Computed values

bare Mo(110), reaction Hf(NMe2)4 → Hf(NMe2)3* + NMe2* (Hf(NMe2)4 = tetrakis(dimethylamido)hafnium) at a full inhibitor layer of (dimethylamino)trimethylsilane (bound by SiMe3(NMe2) → SiC5H14N* + ½ H2; 2.0 per nm²), 1.54 nm² cell by r2SCAN+rVV10 (remark: not checked against measurements; the inhibitors move aside, over an unknown barrier) -> transition-state energy (relative to the separated reactants) 0.65 eV, activation barrier (from the adsorbed state) 1.29 eV, shift of the transition-state energy by the inhibitor (inhibited less uninhibited surface, each at its best site) 3.85 eV, reaction energy (from the separated reactants to the adsorbed products) 0.49 eV
amorphous SiO2 film surface with an areal OH density of 4.1/nm², reaction [C2H3O2]* + Mo(NMe2)4 → NMe2* + [C2H3O2]Mo(NMe2)3 (Mo(NMe2)4 = tetrakis(dimethylamido)molybdenum) at a full inhibitor layer of acetic acid (bound by AcOH + OH* → C2H3O2* + H2O; 3.4 per nm²), 1.45 nm² cell by HSE06-D3(BJ)//r2SCAN+rVV10 (remark: not checked against measurements; an unconfirmed saddle; one patch of a glass that a learned potential made; the slab has a lower form) -> transition-state energy (relative to the separated reactants) 0.04 eV, activation barrier (from the adsorbed state) 0.55 eV
bare Ru(0001), reaction MoO2Cl2 → MoO2Cl* + Cl* at a full inhibitor layer of butylphosphonic acid (bound by BuPO3H2 → PC4H10O3* + ½ H2; 5.7 per nm²), 1.57 nm² cell by rev-vdW-DF2//r2SCAN+rVV10 (remark: not checked against measurements; an inhibitor lifts off the surface, over an unknown barrier; includes a rearrangement of the surface; the inhibitors move aside, over an unknown barrier; the reference layer relaxed to a lower form; the top may be a constrained point on the way into the layer) -> transition-state energy (relative to the separated reactants) -0.20 eV
amorphous Al2O3 film surface with an areal OH density of 7.2/nm², reaction O-H* + Mo(MeCp)(CO)2(NO) → O-Mo(CO)2(NO)* + MeCpH (Mo(MeCp)(CO)2(NO) = dicarbonyl(methylcyclopentadienyl)(nitrosyl)molybdenum) at a full inhibitor layer of (dimethylamino)trimethylsilane (bound by SiMe3(NMe2) + H* → SiC3H9* + C2H7N; 2.7 per nm²), 1.11 nm² cell by HSE06-D3(BJ)//r2SCAN+rVV10 (remark: not checked against measurements; from a constrained structure, not a true saddle; one patch of a glass that a learned potential made; the slab has a lower form) -> transition-state energy (relative to the separated reactants) 1.96 eV, activation barrier (from the adsorbed state) 2.77 eV, shift of the transition-state energy by the inhibitor (inhibited less uninhibited surface, each at its best site) 1.76 eV
amorphous Si3N4 with 4.3 NH2 and 4.3 NH per nm², reaction [C7H5O2]* + Ru(tmm)(CO)3 → [C7H5O2]Ru(tmm)(CO)2* + CO (Ru(tmm)(CO)3 = tricarbonyl(trimethylenemethane)ruthenium) at a full inhibitor layer of benzoic acid (bound by PhCOOH + NH2* → C7H5O2* + NH3; 4.3 per nm²), less one molecule per cell,, 1.16 nm² cell by ωB97M-V//r2SCAN+rVV10 (remark: not checked against measurements; its edge-sharing tetrahedra may be unusually reactive; one patch of a glass that a learned potential made; the slab has a lower form) -> transition-state energy (relative to the separated reactants) 1.04 eV, activation barrier (from the adsorbed state) 1.69 eV, reaction energy (from the separated reactants to the adsorbed products) 0.78 eV, reaction energy (from the separated reactants to the separated products) 0.80 eV
bare TiN(100) slab, reaction RuCp2 → C10H9Ru* + H* (by C-H scission, on the surface's metal atoms; RuCp2 = bis(cyclopentadienyl)ruthenium) at a full inhibitor layer of acetylacetone (enol) (bound by Hacac → C5H7O2* + ½ H2; 3.4 per nm²), 1.78 nm² cell by rev-vdW-DF2//r2SCAN+rVV10 (remark: not checked against measurements; from a constrained structure, not a true saddle) -> transition-state energy (relative to the separated reactants) 5.29 eV, activation barrier (from the adsorbed state) 5.80 eV, shift of the transition-state energy by the inhibitor (inhibited less uninhibited surface, each at its best site) 4.46 eV
amorphous HfO2 film surface with an areal OH density of 6.7/nm², reaction O-H* + HfCp(NMe2)3 → O-Hf(C5H5)(NMe2)2* + HNMe2 (HfCp(NMe2)3 = (cyclopentadienyl)tris(dimethylamido)hafnium) at a full inhibitor layer of methanethiol (bound by MeSH + OH* → CH3S* + H2O; 3.3 per nm²), 1.19 nm² cell by optB88-vdW//r2SCAN+rVV10 (remark: not checked against measurements; a spectator ligand has slipped on or left its metal; one patch of a glass that a learned potential made; the top may be a constrained point on the way into the layer) -> transition-state energy (relative to the separated reactants) 0.51 eV, activation barrier (from the adsorbed state) 1.77 eV, shift of the transition-state energy by the inhibitor (inhibited less uninhibited surface, each at its best site) 2.24 eV
Si(001)-(2×1)-H surface with SB steps (unrebonded), reaction Cl(g) + H* → HCl(g) (abstraction by a radical) at a surface Si atom at a step's edge, 4.73 nm² cell by rev-vdW-DF2//r2SCAN+rVV10 (remark: r2SCAN+rVV10 missed its lab check on barriers; a barrierless path may exist; other bonds change too) -> transition-state energy (relative to the separated reactants) -1.02 eV, reverse barrier (from the adsorbed products) 0.37 eV
bare copper(111), reaction RuO4 → RuO3* + O* at a full inhibitor layer of acetylacetone (enol) (bound by Hacac → C5H7O2* + ½ H2; 2.7 per nm²), 1.48 nm² cell by r2SCAN+rVV10 (remark: not checked against measurements; the inhibitors move aside, over an unknown barrier) -> transition-state energy (relative to the separated reactants) -3.45 eV, activation barrier (from the adsorbed state) 0.60 eV, shift of the transition-state energy by the inhibitor (inhibited less uninhibited surface, each at its best site) -0.64 eV, reaction energy (from the separated reactants to the adsorbed products) -3.60 eV
SiN:H (amorphous, H content 20 at.%, model Si44N62H26), reaction Si-N + H2O → Si-OH + H-N of one molecule with one Si-N bond, lowest found in a search over such bonds by r2SCAN+rVV10 (remark: barely checked against measurements; the glass is a bond-switching model; probably about 0.2 eV too low, to judge by coupled cluster on molecules; includes a lasting rearrangement of the glass) -> transition-state energy (relative to the free gas and the empty glass) -0.08 eV
bare cobalt(0001), reaction HfCl4 → HfCl3* + Cl* at a full inhibitor layer of butanethiol (bound by BuSH → C4H9S* + ½ H2; 6.1 per nm²), 1.47 nm² cell by r2SCAN+rVV10 (remark: not checked against measurements; an inhibitor lifts off the surface, over an unknown barrier; from a constrained structure, not a true saddle; includes a rearrangement of the surface) -> transition-state energy (relative to the separated reactants) 1.92 eV, activation barrier (from the adsorbed state) 2.23 eV, shift of the transition-state energy by the inhibitor (inhibited less uninhibited surface, each at its best site) 3.99 eV
non-crystalline Ta3N5, reaction Ta-N + H2O → Ta-OH + H-N of one molecule with one Ta-N bond, lowest found in a search over such bonds by r2SCAN+rVV10 (remark: barely checked against measurements; a learned potential made the glass; probably about 0.2 eV too low, to judge by coupled cluster on molecules; the search is unsure in glasses with a metal; the molecule may have easier ways to react; the attacked bond doesn't fully break) -> transition-state energy (relative to the free gas and the empty glass) -0.44 eV
amorphous Si42C10O64 cell representing H-free SiOC with 9 at.% C, reaction Si-O + H2 → Si-H + H-O of one molecule with one Si-O bond, lowest found in a search over such bonds by r2SCAN+rVV10 (remark: barely checked against measurements; the glass is a bond-switching model; probably about 0.2 eV too low, to judge by coupled cluster on molecules) -> transition-state energy (relative to the free gas and the empty glass) 1.45 eV
borophosphosilicate glass with three B and two P to 14 Si (modelled as Si28B6P4O75), reaction P-O + NH3 → P-NH2 + H-O of one molecule with one P-O bond, at one 1.56 Å bond picked as typical, with the attacked P bonded to 4 O, and the leaving O to 1 P and 1 Si at an angle of 151° to the bond by r2SCAN on r2SCAN+rVV10 geometries (remark: barely checked against measurements; the glass is a bond-switching model; probably about 0.2 eV too low, to judge by coupled cluster on molecules; the highest of 2 saddles; the H passes by way of another atom; a higher saddle may lie on the way) -> transition-state energy (relative to the free gas and the empty glass) 1.78 eV, activation barrier (from the molecule's lowest state beside the bond) 1.91 eV
bare tungsten(110), reaction [C2H5O]* + HfCl4 → Cl* + [C2H5O]HfCl3 at a full inhibitor layer of ethanol (bound by EtOH → C2H5O* + ½ H2; 6.7 per nm²), less one molecule per cell,, 1.48 nm² cell by optB88-vdW//r2SCAN+rVV10 (remark: not checked against measurements; from a constrained structure, not a true saddle; the reference layer relaxed to a lower form; the top may be a constrained point on the way into the layer) -> transition-state energy (relative to the separated reactants) 0.58 eV
organosilicate glass (SiCOH) with one methyl group to each Si (modelled as Si22C22O33H66), reaction Si-CH3 + H2O → Si-OH + CH4 of one molecule with one Si-CH3 bond, lowest found in a search over such bonds by PBE0-D3(BJ) on r2SCAN+rVV10 geometries (remark: barely checked against measurements; the glass is a bond-switching model; probably about 0.2 eV too low, to judge by coupled cluster on molecules) -> transition-state energy (relative to the free gas and the empty glass) 1.61 eV